Compound & System & Functional & Remark & Binding energy (positive if bound) relative to interstitial F 7.9 Å into the Si (Fermi level at the VBM of Si) [eV] & Binding energy (positive if bound) relative to interstitial F 7.9 Å into the Si (Fermi level at mid-gap of Si) [eV] & Binding energy (positive if bound) relative to interstitial F 7.9 Å into the Si (Fermi level at the CBM of Si) [eV] \\
\hline
Si dangling bond (Si_3≡Si•) with added F near the HfO₂/Si(001) interface & interface 2 (lower Si(001) face in contact with HfO₂), 0.7 Å into the Si & r2SCAN & one site in one model; the site was built around H, so may be tight; a lower structure may be missing; the passivant also bonds to other atoms; not checked against measurements & 2.82 & 2.82 & 2.55 \\